TiPdGe in P63mc, (11-20) surface, 8.4 Å film by DFT-LDA -> density of states within about 0.2 eV of the Fermi energy 0.771 states/eV per atom
Mg2Au4CuSn(10-10) surface in No. 166, 6.6 Å thick film by GGA-PBEsol (remark: doubtful) -> density of states within about 0.2 eV of the Fermi energy 0.373 states/eV per atom
V11Ir(001) surface in No. 71, 12.5 Å thick film by r2SCAN+SOC -> density of states within about 0.2 eV of the Fermi energy 1.160 states/eV per atom
Mo2Si3C5 in Imm2, (010) surface, 22.9 Å film by HSE -> density of states within about 0.2 eV of the Fermi energy 0.229 states/eV per atom
NbAu4 in R-3m, (0001) surface, 11.9 Å film by DFT-LDA -> density of states within about 0.2 eV of the Fermi energy 0.497 states/eV per atom
Ba3IrO7(100) surface in No. 127, 7.8 Å thick film by r²SCAN -> density of states within about 0.2 eV of the Fermi energy 0.412 states/eV per atom, near-E_F spin polarization 97.47 %
Y2RuF2 in I4/mmm, (100) surface, 3.5 Å film by r²SCAN -> density of states within about 0.2 eV of the Fermi energy 0.196 states/eV per atom
Y2NiIn, (110) film, about 7 Å thick (on the ordered crystal's own axes) by HSE -> density of states within about 0.2 eV of the Fermi energy 0.674 states/eV per atom
ZrPd2Cu in No. 59 by DFT-LDA -> density of states within about 0.2 eV of the Fermi energy 0.413 states/eV per atom
Y3Ni2CuAl3, (10-10) film, about 12 Å thick (on the ordered crystal's own axes) by HSE -> density of states within about 0.2 eV of the Fermi energy 0.629 states/eV per atom
ZrOsAs in No. 189 by GGA-PBEsol -> density of states within about 0.2 eV of the Fermi energy 0.616 states/eV per atom
BaAuGe(11-20) surface in No. 187, 4.4 Å thick film by HSE -> density of states within about 0.2 eV of the Fermi energy 0.957 states/eV per atom